Simulation summary

Q: What does PBEsol ΔSCF on r2SCAN+rVV10 geometries give for a surface Ga atom (bonded to 3 O, and to F of the adsorbate; 0.1 Å below the adsorbate-free surface's top heavy atom; one of 2 alike) beside reacted WF6 (split into F5W (on Ga and O) and F (on Ga)) on bare (010) β-Ga$_2$O$_3$ (adsorbed at an areal density of 0.73/nm²) (remark: its lab check passed, but had no case like this; the surface is metastable, as it has a lower form; its calibration, in a metal, may not carry over; other products may be lower)?
A: The Ga 2p3/2 BE (vs. E$_{vac}$ of the adsorbate-free surface, one-point calibration to experiment) is 1123.02 eV.